Simulation summary

compound & space group & case & method & result \\
\hline
Al3 Au7 & #186 & neutral point defect Va$_{Au}$ (7-fold site), supercell of 40 atoms & PBEsol & density of states within about 0.4 eV of the Fermi level 0.290 states/eV per atom \\
Fe4 Ge1 Si1 Zr1 & #65 & - & PBEsol & density of states within about 0.4 eV of the Fermi level 0.927 states/eV per atom; spin polarisation near the Fermi level -0.73 %; shear modulus (Hill average) 98.52 GPa; Young's modulus (Hill average) 255.4 GPa; highest zone-centre vibration of the computed cell 442.0 cm⁻¹; largest spin moment on one atom 1.006 μB \\
Mn3 Nb2 Pt1 & #166 & point defect Pd$_{Pt}$, substituted fraction x = 1/4 & r²SCAN+rVV10 & density of states within about 0.4 eV of the Fermi level 0.925 states/eV per atom \\
ordered Ba$_{0.5}$Sr$_{0.5}$Mg$_2$ & #216 & - & M06-SX & density of states within about 0.4 eV of the Fermi level 0.645 states/eV per atom \\
Al3 Cu1 Rh4 & #47 & - & LDA & density of states within about 0.4 eV of the Fermi level 0.410 states/eV per atom \\
Mo1 Pd6 Ti1 & #25 & - & r2SCAN & density of states within about 0.4 eV of the Fermi level 0.638 states/eV per atom \\
Pt2BiSb & P-6m2 & neutral Bi-on-Sb antisite, 32-atom cell & MS-PBEl & density of states within about 0.4 eV of the Fermi level 0.482 states/eV per atom \\
As2 Ca6 Ni1 & #189 & - & HSE06 & density of states within about 0.4 eV of the Fermi level 0.424 states/eV per atom \\
Mo1 V5 & #164 & point defect W$_{V}$ (site 1 of 3), substituted fraction x = 1/30 & PBEsol & density of states within about 0.4 eV of the Fermi level 1.338 states/eV per atom \\
Ti4Co7Ge6 & Im-3m & Ga substituting for Co (6-fold site), 1 in 14 & SCAN+rVV10 & density of states within about 0.4 eV of the Fermi level 0.849 states/eV per atom \\
B4 Ti3 V1 & #8 & - & r2SCAN & density of states within about 0.4 eV of the Fermi level 0.446 states/eV per atom; energy of mixing from VB and TiB in the Cmcm structure 9.055 meV/atom \\
Pd4Se3S5 & P3m1 & - & HSE06+D3(BJ) & density of states within about 0.4 eV of the Fermi level 0.245 states/eV per atom; energy of mixing from PdSe2 and PdS2 in the P-3m1 structure 3.618 meV/atom \\